Calculated properties

thermal ALD growth of NiSi on Ni,Si-terminated NiSi (010) (b < a < c) with Ni(CH2CHCH2)2 as the first reactant and SiH3CH3 as the second, doses: 10 Pa for 2 s then 100 Pa for 10 s, with 5 s purges by a mean-field microkinetic model on optB88-vdW//rev-vdW-DF2 (worse than guessing on published processes) (remark: this model missed its lab check; growth from the precursor alone may be false; the precursor already loosens a ligand as it lands; the model has no sink for the precursor's carbon, so any that stays limits growth; saturation is unsure, as dense layers rebuild the surface; no growth of NiSi, with solid C favoured; that may be false, as this functional puts deposition too far uphill) → net Ni growth per cycle (100 °C) 0.058 atoms/nm², net Si growth per cycle (100 °C) 0.058 atoms/nm², net Ni growth per cycle (200 °C) 0.094 atoms/nm², net Si growth per cycle (200 °C) 0.19 atoms/nm²
thermal ALD of Ni on Ni(111) from Ni(CO)4, then H2O2, doses: 10 Pa for 2 s then 100 Pa for 10 s, with 5 s purges by a mean-field microkinetic model on rev-vdW-DF2 (worse than guessing on published processes) (remark: this model missed its lab check; may miss an oxide, with no Hubbard U; the model has no sink for the precursor's carbon, so any that stays limits growth; unlimited, CVD-like growth from an endless supply of gas) → net Ni growth per cycle (100 °C) 3.9 atoms/nm², net Ni growth per cycle (200 °C) 2200 atoms/nm²